DFT results

SiC (P63mc), 6H polytype, in shear on (0001) along [2-1-10], other stresses relaxed
functional: r2SCAN
interatomic distance of the most elongated Si-C neighbor pair at 17.5% applied shear strain: 1.948 Å
interatomic distance of the most elongated Si-C neighbor pair at 21% applied shear strain: 1.963 Å
interatomic distance of the most elongated Si-C neighbor pair at 24.5% applied shear strain: 1.978 Å
interatomic distance of the most elongated Si-C neighbor pair at 28% applied shear strain: 1.995 Å
interatomic distance of the most elongated Si-C neighbor pair at 31.5% applied shear strain: 2.013 Å